Simulation summary

[DFT (r2SCAN)] tetragonal LaHfNi2 (P4/mmm): electric field gradient (EFG) Vzz at lanthanum nuclei = -24.9 ×10²¹ V/m², EFG asymmetry parameter η at the La site = 0.00, magnitude of the La quadrupole coupling constant = 124 MHz, highest nuclear quadrupole resonance frequency of lanthanum = 26.5 MHz, electric field gradient (EFG) Vzz at hafnium nuclei = 20.4 ×10²¹ V/m², EFG asymmetry parameter η at the Hf site = 0.00